Calculated properties

[r²SCAN+D3(BJ)-ATM] scheelite-type ScVO4, +1% equibiaxial strain in (110): ⟨ε∞⟩ = 5.511, orientationally averaged refractive index in the long-wavelength limit = 2.348
[GGA-PBEsol] Na1 Sc1 Te2 (R-3m, No. 166) (remark: doubtful): ⟨ε∞⟩ = 9.831, lattice thermal conductivity at 300 K, averaged over x, y and z = 2.477 W/mK, 300 K lattice thermal conductivity (LTC) transverse to the c axis = 2.955 W/mK, lattice contribution to the c-axis thermal conductivity at 300 K = 1.520 W/mK, average κL at 300 K (isotopically pure) = 2.510 W/mK, orientationally averaged refractive index in the long-wavelength limit = 3.135
[GGA-PBEsol] Ac1 B1 Li2 Se4 (I-42m, No. 121) (remark: doubtful): ⟨ε∞⟩ = 6.875, orientationally averaged refractive index in the long-wavelength limit = 2.622
[GGA-PBEsol] CsNbBr6 (R-3m): ⟨ε∞⟩ = 4.630, orientationally averaged refractive index in the long-wavelength limit = 2.152
[GGA-PBEsol] Lu2 O3 (Pnma, No. 62): ⟨ε∞⟩ = 5.000, orientationally averaged refractive index in the long-wavelength limit = 2.236 [lab value: Lu2 O3 (Ia-3): electronic permittivity 4, refractive index 1.9349 (at 589 nm)]
[GGA-PBEsol] K1 Li2 Se4 V1 (I-42m, No. 121) (remark: doubtful): ⟨ε∞⟩ = 7.075, orientationally averaged refractive index in the long-wavelength limit = 2.660
[r²SCAN+D3(BJ)-ATM] Mg2 O4 Ti1 (P-3m1, No. 164): ⟨ε∞⟩ = 3.286, orientationally averaged refractive index in the long-wavelength limit = 1.813, linear birefringence (e-ray index minus o-ray index) = 0.064 [lab value: Mg2 O4 Ti1 (cubic, Fd-3m): refractive index 1.959 (at 589 nm)]
[r²SCAN] ordered In0.75Ga0.25P (Amm2, No. 38) (remark: doubtful): ⟨ε∞⟩ = 9.050, orientationally averaged refractive index in the long-wavelength limit = 3.008
[GGA-PBEsol] tetragonal PbTiO3 (P4mm, No. 99): ⟨ε∞⟩ = 6.992, orientationally averaged refractive index in the long-wavelength limit = 2.644, linear birefringence (e-ray index minus o-ray index) = -0.106 [lab value: electronic permittivity 7 (300 K), refractive index 2.6977 (at 589 nm)]
[r²SCAN+D4] Mg2 S3 Se1 Zn2 (P3m1, No. 156): ⟨ε∞⟩ = 4.735, orientationally averaged refractive index in the long-wavelength limit = 2.176, linear birefringence (e-ray index minus o-ray index) = -0.034
[GGA-PBEsol] Cs1 I2 N6 Rb3 (P4, No. 75): ⟨ε∞⟩ = 2.997, orientationally averaged refractive index in the long-wavelength limit = 1.731, linear birefringence (e-ray index minus o-ray index) = -0.131
[r²SCAN] Cs4 Li2 Na2 Se3 Te1 (Fmm2, No. 42): ⟨ε∞⟩ = 3.921, orientationally averaged refractive index in the long-wavelength limit = 1.980
[GGA-PBEsol] In1 Ir1 Mg1 Zr1 (F-43m, No. 216) (remark: doubtful): ⟨ε∞⟩ = 20.33, orientationally averaged refractive index in the long-wavelength limit = 4.509
[r²SCAN] Cs1 F5 K3 Rb1 (Cm, No. 8): ⟨ε∞⟩ = 2.050, orientationally averaged refractive index in the long-wavelength limit = 1.432
[r²SCAN] Br1 Cl1 Sr1 (P21/m, No. 11): ⟨ε∞⟩ = 2.806, orientationally averaged refractive index in the long-wavelength limit = 1.675
[r²SCAN+D3(BJ)-ATM] Al1 Br6 Rb1 (P1, No. 1): ⟨ε∞⟩ = 2.771, orientationally averaged refractive index in the long-wavelength limit = 1.665
[HLE16] Cs1 K1 Li4 Rb2 Te4 (I4mm, No. 107), +1.5% (001) biaxial strain, out-of-plane dimension fixed: ⟨ε∞⟩ = 3.510, orientationally averaged refractive index in the long-wavelength limit = 1.873, linear birefringence (e-ray index minus o-ray index) = -0.079
[r²SCAN] LiCa4B3N6 (Im-3m): ⟨ε∞⟩ = 4.095, orientationally averaged refractive index in the long-wavelength limit = 2.024, linear birefringence (e-ray index minus o-ray index) = 0.000
[GGA-PBEsol] In1 O4 Ta1 (I41/a, No. 88): ⟨ε∞⟩ = 5.288, orientationally averaged refractive index in the long-wavelength limit = 2.300, linear birefringence (e-ray index minus o-ray index) = -0.103
[r²SCAN+D3(BJ)-ATM] InGaAl4P2As4 (Cm), +1% biaxial strain in the (100) plane: ⟨ε∞⟩ = 8.843, orientationally averaged refractive index in the long-wavelength limit = 2.974
[r²SCAN+D3(BJ)-ATM] Cd4 Mg2 S3 Se3 (P3m1, No. 156): ⟨ε∞⟩ = 5.174, orientationally averaged refractive index in the long-wavelength limit = 2.275
[GGA-PBEsol] Ba3 Sn1 Te4 (Pm-3m, No. 221) (remark: doubtful): ⟨ε∞⟩ = 10.11, orientationally averaged refractive index in the long-wavelength limit = 3.179
[HLE16] B3 Ba4 Li1 N6 (Im-3m, No. 229): ⟨ε∞⟩ = 3.685, orientationally averaged refractive index in the long-wavelength limit = 1.920, linear birefringence (e-ray index minus o-ray index) = 0.000
[r²SCAN+D3(BJ)] Al5PAsSb3 (Imm2) (remark: doubtful): ⟨ε∞⟩ = 9.354, orientationally averaged refractive index in the long-wavelength limit = 3.058